## HfNi2Si2 (space group I4/mmm), -2% uniaxial deformation along [001]
r²SCAN results
mean transverse strain: 0.823 %

## HfZn3Ga3 (space group R-3m)
PBEsol results
density of states within about 0.2 eV of the Fermi level: 0.292 states/eV per atom
shear modulus (Hill average): 51.05 GPa
Young's modulus (Hill average): 128.5 GPa
elastic constant C11: 189.4 GPa
elastic constant C12: 57.84 GPa
elastic constant C13: 38.45 GPa